We ran WC on C$_{2}$GeSc$_{6}$Si in No. 225 (+0.8% isotropic strain within the (001) plane) and found that its density of states within about 0.2 eV of the Fermi level is 0.483 states/eV per atom.
We ran MACE-MPA-0 (machine-learned potential) on the Fe-Ni-Cu compound FeNiCu$_{2}$ in No. 119 (remark: without LO-TO splitting) and found that its highest zone-center phonon frequency is 242 cm-1.
We ran LDA on the Fe-Ga compound Fe$_{7}$Ga in No. 225 and found that its density of states within about 0.2 eV of the Fermi level is 1.344 states/eV per atom, its spin polarisation near the Fermi level is -6.65 % and its largest spin moment on one atom is 2.264 μB.
When tetragonal NbWRu6Si4 in I4/mmm is calculated with optPBE-vdW, the density of states within about 0.4 eV of the Fermi level is 0.533 states/eV per atom.
When the V-Ni compound V$_{5}$Ni in No. 10 (+0.5% isotropic strain within the (001) plane) is calculated with r²SCAN, the density of states within about 0.2 eV of the Fermi level is 1.192 states/eV per atom.
We ran MACE-MPA-0 (machine-learned potential) on BCs$_{3}$OS$_{2}$ in No. 6 and found that its volume is 47.2 Å³/atom.
We ran PBEsol on the rubidium iron iridium arsenide Rb$_{2}$Fe$_{3}$IrAs$_{4}$ in No. 21 (remark: doubtful) and found that its volume is 20.5 Å³/atom.
When the Cu-Sn compound Cu$_{3}$Sn in No. 194 (+3% isotropic strain within the (11-20) plane) is calculated with BEEF-vdW (remark: without LO-TO splitting), the highest zone-center phonon frequency is 191 cm-1.
When the hafnium tantalum titanium nitride HfTa$_{2}$TiN$_{2}$ in No. 6 is calculated with HSE06, the formation energy is -1.20 eV/atom.
When the titanium copper indium carbide Ti$_{4}$CuInC$_{2}$ in No. 187 is calculated with HSE06, the calculated band gap is 0.00 eV.
When CN$_{3}$Ti$_{2}$V$_{2}$ in No. 6 is calculated with PET-MAD-S 1.6 (machine-learned potential), the shear modulus (Hill average) is 158.0 GPa, the Young's modulus (Hill average) is 395.6 GPa, the Poisson's ratio (Hill average) is 0.252, the longitudinal speed of sound in a polycrystal is 9.157 km/s, the transverse speed of sound in a polycrystal is 5.275 km/s and the elastic Debye temperature is 832.3 K.
We ran r²SCAN on Ba2ZrSnO6 in Fm-3m and found that its formation energy is -3.06 eV/atom.
When Ga3AlSbN3 in Pm is calculated with r²SCAN, the density of states within about 0.2 eV of the Fermi level is 0.165 states/eV per atom.
Experimentally, InP (F-43m) has a shear modulus of 34 GPa, a Young's modulus of 86 GPa, a C11 of 101.1 GPa (zincblende, 300 K), a C12 of 57.6 GPa (cubic ZnS structure), a C44 of 46 GPa (cubic ZnS structure) and a Poisson's ratio of 0.36. When zinc-blende InP is calculated with PBEsol, the shear modulus (Hill average) is 31.88 GPa, the Young's modulus (Hill average) is 82.34 GPa, the elastic constant C11 is 92.81 GPa, the elastic constant C12 is 52.32 GPa, the elastic constant C44 is 43.22 GPa and the Poisson's ratio (Hill average) is 0.291.
We ran PET-OMat-S (machine-learned potential) on A15 SiV$_{3}$ (remark: without LO-TO splitting) and found that its highest zone-center phonon frequency is 337 cm-1.
We ran PET-OMat-S (machine-learned potential) on PTe$_{2}$Y$_{3}$ in No. 164 (remark: without LO-TO splitting) and found that its highest zone-center phonon frequency is 285 cm-1.